Calculated properties

According to GGA-PBEsol, the band of the bend of OH bonded to Si (mixed with the Si-O stretch of OH bonded to Si; motion of the slab's own bonds; the higher in wavenumber of 2 such; one mode per cell) at the reacting site after the step Hf-O-H* + TiCl4 → Hf-O-TiCl3* + HCl (earlier: HfCl4 binds at O-H and loses Cl as HCl, then H2O replaces the grafted group's Cl with OH, releasing HCl (three times)) on α-cristobalite SiO2(101) surface with 4.9 single silanol groups per nm² (cell area 1.6 nm²) (remark: such values missed their lab check in r2SCAN+rVV10; the product may have lower forms) has a harmonic vibrational frequency of 959 cm^-1.